Computed values

PBEsol ΔSCF on HSE06 geometries predicts that a Si atom (bonded to 4 N at 1.70 to 1.87 Å; 3.1 Å from the defect's centre; 2.3 Å into the amorphous Si3N4 from the interface at the Ga face (0001) of GaN) at an N dangling bond (backed by two Si) (charge +1; 3.6 Å into the amorphous Si3N4 from the interface at the Ga face (0001) of GaN) in a stack of polar-oriented GaN with Si3N4 overlayers (remark: atoms' shifts narrowly missed their lab check; one small model of the interface; the frozen core made Si's shifts 12% too large in test molecules) has a core-level Si 2p binding-energy shift (relative to the same atom without the defect) of 0.35 eV, an initial-state part of the Si 2p shift (relative to the same atom without the defect) of 0.37 eV and a final-state (screening) part of the Si 2p shift (relative to the same atom without the defect) of -0.02 eV.
B2GP-PLYP-D3(BJ)//ωB97X-D3(BJ) gives the gas-phase dissociative ionization e⁻ + LaEt2(OH) → LaEt(OH) + C2H5⁺ + 2 e⁻ (remark: not checked against measurements) a thermochemical threshold energy at 0 K of 10.60 eV.
r²SCAN on r²SCAN+rVV10 geometries gives intact adsorbed GaMe3 on pristine W(110) (areal coverage of 0.88 per square nanometer) (remark: at best metastable, as a reacted form is lower) a work function with the adsorbate of 4.48 eV.
rev-vdW-DF2//r²SCAN+rVV10 gives the etch step Cl2(g) → Cl (on a further Si and its neighbour Si) + Cl (on the site's own Si), with the surface's Si-Si parted (the first reaction of Cl2 near the Si-Si chain bond of (*Si)(*SiF)2SiF) on Si(110), with one F on each top Si atom (1.25 nm² cell) (remark: not checked against measurements) an adsorption energy before reaction (negative if bound) of -0.23 eV and a reaction energy (from the separated reactants to the product) of -0.93 eV.